Simulation summary

* TiBrCl in Cm, no. 8: HSE06+D3 average nearest-neighbor distance around Cl (CN = 3) 2.443 angstrom, average nearest-neighbor distance around Br (CN = 3) 2.577 angstrom